- Bi2OS2 (P4/nmm), Pb replacing Bi (Pb_{Bi}), site 2c at 0.25 0.25 0.63: r2SCAN+rVV10 with HSE06 band edges (remark: further charges may be stable) transition level above valence band (0/-1) 0.02 eV, transition level below conduction band (0/-1) 1.27 eV